Simulation summary

[transition-state theory on rev-vdW-DF2//r2SCAN+rVV10] Si0.5Ge0.5(100)(2×1) at 1 ML H coverage (one H on each dimer atom), reaction Ge-H* + Ge2H6 → Ge-GeH2(GeH3)* + H2, 1.22 nm² slab cell, gas phase at 10 Pa (remark: this method missed its lab check on sticking probabilities; a lower path may exist; one random arrangement of the alloy): log10 of the net rate per site in s⁻¹, ignoring competing reactions (150 °C) = -16.4, log10 of the net rate per site in s⁻¹, ignoring competing reactions (250 °C) = -13.2, log10 of the net rate per site in s⁻¹, ignoring competing reactions (350 °C) = -11.0, log10 of the net rate per site in s⁻¹, ignoring competing reactions (450 °C) = -9.3
[transition-state theory on optB88-vdW//r2SCAN+rVV10] NH2/NH-terminated amorphous Si3N4 (4.3 NH2/nm², 4.3 NH/nm²), reaction C6H5S* + H* → PhSH at a full inhibitor layer of benzenethiol (bound by PhSH + NH2* → C6H5S* + NH3; 3.4 per nm²), 1.16 nm² of surface per supercell (remark: r2SCAN+rVV10 missed its lab check on layers' densities and losses; its edge-sharing tetrahedra may be unusually reactive; one patch of a glass that a learned potential made; the slab has a lower form; with estimated vibrations): Arrhenius activation energy of desorption of the gaseous product (250 °C) = 0.90 eV, log10 of the rate constant of desorption of the gaseous product in s⁻¹ (250 °C) = 8.1
[r2SCAN+rVV10] amorphous SiO2 (4.1 OH/nm²), etch step (*O)3SiF + HF(g) + H2O(g) → (*O)2SiF2 + *OH + H2O(g) (HF breaking the Si-O back bond, with H2O as the proton's relay), initial bond lengths at one Si site: Si–F 1.58 Å, Si–O 1.60, 1.61, 1.63 Å, cell area 1.45 nm² (remark: one patch of a glass that a learned potential made; one site of one small amorphous model; the reference surface relaxed to a lower form; the surface is metastable, as it has a lower form): length of the new Si-F bond in the product = 1.58 Å, length of the new O-H bond in the product = 0.97 Å
[r2SCAN molecular dynamics] hydrogen-terminated germanium (111) surface with one H on each topmost atom, recoil ejection of GeH from the surface, recoil: 7.214 eV to whole GeH, direction: outward normal, Ge-Ge bonds to surface: 3, depth of group's Ge below highest atom: 1.55 Å, cell: 1.25 nm², temperature: 0 K, one trajectory: kinetic energy of the GeH along the normal (at 13.56 fs) = 6.23 eV, kinetic energy of the GeH along the normal (at 26.65 fs) = 4.36 eV, kinetic energy of the GeH along the normal (at 42.05 fs) = 2.56 eV, kinetic energy of the GeH along the normal (at 63.59 fs) = 1.56 eV, kinetic energy of the GeH along the normal (at 92.33 fs) = 0.84 eV, kinetic energy of the GeH along the normal (at 129.98 fs) = 0.69 eV
[PBE0-D3(BJ)] gaseous GeMe(OH)3: dipole moment = 0.28 D, HOMO energy = -8.58 eV, calculated HOMO-LUMO gap = 7.98 eV, zero-point energy = 204.9 kJ/mol, standard entropy at 298 K = 371 J/(mol K), harmonic wavenumber of the strongest infrared band = 710 cm-1
[transition-state theory on ωB97M-V//r2SCAN+rVV10] OH-terminated amorphous HfO2 (6.7 OH nm⁻²), reaction [C4H9S]* + Ru(tmm)(CO)3 → [C4H9S]Ru(tmm)(CO)2* + CO (Ru(tmm)(CO)3 = tricarbonyl(trimethylenemethane)ruthenium) at a full inhibitor layer of butanethiol (bound by BuSH + OH* → C4H9S* + H2O; 3.3 per nm²), 1.19 nm² slab cell, gas phase at 10 Pa (remark: not checked against measurements; an unconfirmed saddle; one patch of a glass that a learned potential made; with estimated vibrations): log10 of the net rate per site in s⁻¹, ignoring competing reactions (150 °C) = -10.8, log10 of the net rate per site in s⁻¹, ignoring competing reactions (250 °C) = -8.7, log10 of the net rate per site in s⁻¹, ignoring competing reactions (350 °C) = -7.3
[a collision-limit estimate on ωB97M(2)//PBE0-D3(BJ)] gas-phase reaction Ga(OH) → Ga + OH (remark: not checked against measurements): log10 of an upper bound on the high-pressure rate constant in s⁻¹ (200 °C) = -35.3, log10 of an upper bound on the high-pressure rate constant in s⁻¹ (300 °C) = -26.4, log10 of an upper bound on the high-pressure rate constant in s⁻¹ (400 °C) = -20.2
[PBE0-D3(BJ)/SMD//B3LYP-D4 with 12 explicit outer waters] the aqueous equilibrium [YCl(H2O)7]²⁺ + Cl⁻ ⇌ [YCl2(H2O)6]⁺ + H2O (remark: the same calculation in ωB97M-V/SMD missed its lab check; the method's mean absolute error on like measurements is 2.2 log units; a species may have a lower form): log10 of the binding constant at 25 °C = -3.7
[r2SCAN-D4/SMD//B3LYP-D4] cleavage of the Si–N bond in the silicon nitride model cluster Si(OH)3-NHSiH3 by aqueous HF2⁻ in the presence of NH4⁺, associative route in 1 M pre-associated etchant with 3 extra explicit solvent waters, an alternative to the lowest-lying route located (remark: this method missed its lab check; ωB97M-V's Si-N barriers are far below those from measured etch rates): Gibbs energy barrier at 25 °C (largest rise from the reactants or any minimum reached first) = 49.6 kJ/mol
[one-shot HSE06 on r2SCAN+rVV10 orbitals and geometries] t-Hf0.5Zr0.5O2 (101) slab in vacuum (P42/nmc, 6 cation layers), indexed on a 3.6 × 3.6 × 5.2 Å cell, Hf and Zr in alternate planes, bare, doped with 1 La for Hf and 1 interstitial H per 45 Å² cell, dopants in the outermost cation layer (remark: not checked against measurements; the k-mesh can miss a band edge): ionisation energy (face near the dopants) = 6.65 eV, ionisation energy (far face) = 7.89 eV, electron affinity (face near the dopants) = 1.04 eV, electron affinity (far face) = 2.29 eV, calculated band gap (counting any surface states) = 5.60 eV
[r2SCAN+rVV10] Si(100)-(2×1):Cl (one Cl on each dimer atom) with 3.4 Cl per nm² replaced by F, periodic surface cell, 1.18 nm² in area (remark: this method missed its lab check on level shifts): shift of the vacuum level from the unmodified surface (against the potential deep in the slab) = 0.22 eV
[rev-vdW-DF2//r2SCAN+rVV10] clean Ge(001)-2×1, reaction 2 As (top layer) → As2(g) + a dimer vacancy (desorption of a group V dimer) at the two atoms of one dimer (bare As and bare As), 2.56 nm² cell (remark: not checked against measurements): reaction energy (to the separated products) = 4.00 eV